Calculated properties

Dy5B2C5 in P4/ncc, no. 130 was studied in r2SCAN, where its ρλ along the worst axis equals 75.2 ×10⁻¹⁶ Ω m². Within r2SCAN, intermetallic Ni5Pt6Zn in Cmmm, no. 65 is found to have a ρλ along the worst axis of 10.8 ×10⁻¹⁶ Ω m² and a degree of spin polarization of the current of 53 %. Within r2SCAN, ordered Y2ZnGa0.5Al0.5 in R-3m, no. 166 is found to have a ρλ along the worst axis of 23.4 ×10⁻¹⁶ Ω m². Within r2SCAN, calcium gallium silicide (Ca2GaSi3) in Imm2, no. 44 is found to have a ρλ along the worst axis of 27.4 ×10⁻¹⁶ Ω m². Within r2SCAN, barium copper gallium selenide (BaCu2GaSe4) in I-42m, no. 121 is found to have a ρλ along the worst axis of 63.8 ×10⁻¹⁶ Ω m² and a degree of spin polarization of the current of -15 %. intermetallic Mg2Pd3Pt3 in Pmmm, no. 47 was studied in r2SCAN, where its ρλ along the worst axis equals 7.86 ×10⁻¹⁶ Ω m². Within r2SCAN, intermetallic LaPd5Ag2 in I4/mmm, no. 139 is found to have a ρλ along the worst axis of 24.3 ×10⁻¹⁶ Ω m². Within r2SCAN, zirconium titanium silicide (Zr2Ti3Si4) in P21/c, no. 14 is found to have a ρλ along the worst axis of 25.4 ×10⁻¹⁶ Ω m². palladium vanadium sulfide (PdV4S8) in P63/mmc, no. 194 was studied in r2SCAN, where its ρλ along the worst axis equals 53.4 ×10⁻¹⁶ Ω m². Within r2SCAN, intermetallic Zr5Ru4Pd in P4/mmm, no. 123 is found to have a ρλ along the worst axis of 15.3 ×10⁻¹⁶ Ω m². intermetallic La3RuGa2 in Pnma, no. 62 was studied in r2SCAN, where its ρλ along the worst axis equals 34.7 ×10⁻¹⁶ Ω m². intermetallic Ni2Cu3In in P6/mmm, no. 191 was studied in r2SCAN, where its ρλ along the worst axis equals 10.9 ×10⁻¹⁶ Ω m². Within r2SCAN, CaIr2SiAs in P4/nmm, no. 129 is found to have a ρλ along the worst axis of 34.9 ×10⁻¹⁶ Ω m². intermetallic Cu6GaSn in P-6m2, no. 187 was studied in r2SCAN, where its ρλ along the worst axis equals 8.89 ×10⁻¹⁶ Ω m². intermetallic BaMg9Au2 in I41/amd, no. 141 was studied in r2SCAN, where its ρλ along the worst axis equals 47.4 ×10⁻¹⁶ Ω m². Within r2SCAN, YSi3 in I4/mmm is found to have a ρλ along the worst axis of 22.5 ×10⁻¹⁶ Ω m². Within r2SCAN, LuNi4As2 in P42/mnm is found to have a ρλ along the worst axis of 23.8 ×10⁻¹⁶ Ω m². Within r2SCAN, strontium silver arsenide (SrAg2As2) in P4/nmm, no. 129 is found to have a ρλ along the worst axis of 67.4 ×10⁻¹⁶ Ω m². PdTeI in P42/mmc was studied in r2SCAN+rVV10, where its ρλ along the worst axis equals 138 ×10⁻¹⁶ Ω m². La8InBi5 in I-4 was studied in r2SCAN+rVV10, where its ρλ along the worst axis equals 60.9 ×10⁻¹⁶ Ω m² and its degree of spin polarization of the current equals 60 %. Within r2SCAN, intermetallic Sm5Ga3 in I4/mcm, no. 140 is found to have a ρλ along the worst axis of 70.8 ×10⁻¹⁶ Ω m² and a degree of spin polarization of the current of -12 %. Within r2SCAN, LaRh2Al3 in Cmcm is found to have a ρλ along the worst axis of 19.8 ×10⁻¹⁶ Ω m². Within r2SCAN, intermetallic Fe6RhPd in Cmmm, no. 65 is found to have a ρλ along the worst axis of 13.9 ×10⁻¹⁶ Ω m² and a degree of spin polarization of the current of 80 %. Within r2SCAN, manganese palladium germanide (Mn3Pd4Ge) in I4/mmm, no. 139 is found to have a ρλ along the worst axis of 27.4 ×10⁻¹⁶ Ω m² and a degree of spin polarization of the current of 31 %.